First-principles data

With DFT (r2SCAN), we obtain for SrMg2As2(10-11) surface (P-3m1) an E_surf of 0.56 J/m^2.

Calculations on the (100) surface of Na2Er2B2SeO10 (P21/c) with DFT (r2SCAN) yield an E_surf of 0.99 J/m^2.

With DFT (r2SCAN), we obtain for the (110) surface of SnSi3 (P-4m2) an E_surf of 1.09 J/m^2.

Calculations on rhombohedral lanthanum aluminate(01-18) surface with DFT (r2SCAN) yield an E_surf of 1.59 J/m^2.

With DFT (r2SCAN), we obtain for Sc2GeTe4(40-1) surface (C2/m) an E_surf of 0.23 J/m^2.

With DFT (r2SCAN), we obtain for Sc2Cu5Ga3(01-18) surface (R-3m) an E_surf of 1.47 J/m^2.

With DFT (r2SCAN), we obtain for La2Ni2Ag(010) surface (Cmmm) (ISPIN = 1) an E_surf of 0.82 J/m^2.

With DFT (r2SCAN), we obtain for Co3Al2B2(10-1) surface (P2/m) an E_surf of 1.88 J/m^2.

With r2SCAN+rVV10, we obtain for the (101) surface of Ca3PbSe4 (Pmmm) an E_surf of 0.65 J/m^2.

With r2SCAN+rVV10, we obtain for Na3HgF6(11-26) surface (R3) an E_surf of 0.43 J/m^2.

With r2SCAN+rVV10, we obtain for Ca3YTi4O12(100) surface (Pm) an E_surf of 1.55 J/m^2.

Calculations on the (11-1) surface of Ca2InTaO6 (P21/c) with r2SCAN+rVV10 yield an E_surf of 1.56 J/m^2.

Calculations on Li2Cd5O5(0001) surface (P3m1) with DFT (r2SCAN) yield an E_surf of 0.64 J/m^2.

With DFT (r2SCAN), we obtain for La2ZrS5(211) surface (Pnma) an E_surf of 0.74 J/m^2.

With r2SCAN+rVV10, we obtain for LaY2Te4(001) surface (Cmcm) an E_surf of 0.55 J/m^2.

With r2SCAN+rVV10, we obtain for the (31-1) surface plane of NbBr4 (niobium tetrabromide) (C2/m) an E_surf of 0.21 J/m^2.

Calculations on Hf6NiAl2(11-21) surface (P-62m) (ISPIN = 1) with DFT (r2SCAN) yield an E_surf of 2.00 J/m^2.

Calculations on the (010) surface of Hf3ZnN (Cmcm) with r2SCAN+rVV10 yield an E_surf of 2.42 J/m^2.

With r2SCAN+rVV10, we obtain for the (0001) surface of SrPd6Sn4 (P-6m2) an E_surf of 1.24 J/m^2.

With DFT (r2SCAN), we obtain for MgCr2Se4(001) surface (C2/m) an E_surf of 0.41 J/m^2.

With r2SCAN+rVV10, we obtain for BaZn3Al2(110) surface (Cmcm) an E_surf of 0.85 J/m^2.

Calculations on the (210) surface plane of TlBH4 (thallium(I) borohydride) (P4_2/nmc) with DFT (r2SCAN) yield an E_surf of 0.11 J/m^2.

Calculations on Pd4Ag3(017) surface (Immm) with DFT (r2SCAN) yield an E_surf of 1.25 J/m^2.

With r2SCAN+rVV10, we obtain for Ta12MoO33(10-1) surface (C2) an E_surf of 1.21 J/m^2.